Calculated properties

crystal  symmetry  system  theory  remark  result
GaAl2B2As5  R3m  -  PBEsol  -  Debye characteristic temperature from elastic data 419.4 K
Cu5Au  P2/m  -  r2SCAN+SOC  -  V/N 12 Å³/atom
Co3IrSb4TeSe3  R3  -  PET-OMat-S (machine-learned potential)  -  bulk modulus B 108 GPa
A15 Ti3Ir  Pm-3n  (001) biaxial strain, ε = +1.2%  r2SCAN  without LO-TO splitting  maximum zone-center phonon frequency (no LO-TO splitting) 334 cm-1
Ba2Ca2P2O  I4/mmm  in the Ba2Ca2As2O lattice  LDA  -  calculated min. direct gap 0.510 eV
ScInN2  Pmma  -  PBEsol  without LO-TO splitting  maximum zone-center phonon frequency (no LO-TO splitting) 588 cm-1
FeCoNiPt  Pmmm  -  PBEsol+SOC  -  calculated E_gap 0.0 eV
ZnTlF6  P-1  in the HgTlF6 lattice  r2SCAN+D3(BJ)  without LO-TO splitting  maximum zone-center phonon frequency (no LO-TO splitting) 494 cm-1